Simulation summary

Compound	System	Method	Remark	Gallium-69 contact hyperfine constant [MHz]	Anisotropic part (A∥ − a_iso)/2 of the ⁶⁹Ga hyperfine interaction [MHz]
wurtzite gallium mononitride	defect pair of a Fe atom occupying a Ga lattice site and interstitial H, charge 0, spin 2, about Cs symmetry, nucleus: Ga with 4 N at 1.92 to 1.96 Å, 3.4 Å from the atom with the most spin	PBEsol on HSE06 geometries	the isotropic part lacks core polarization	14.3	1.52
monoclinic gallia	defect pair of a C atom occupying an O lattice site and a vacancy on the O sublattice, charge +1, spin 1/2, on the O site with 3 Ga at a mean 1.91 Å and the O site with 4 Ga at a mean 2.01 Å, about Cs symmetry, nucleus: Ga with 3 O at 1.87 to 1.89 Å and 1 C at 1.94 Å, 1.94 Å from the atom with the most spin	PBEsol on HSE06 geometries	this charge is never the stable one; the isotropic part lacks core polarization	-95.7	11.0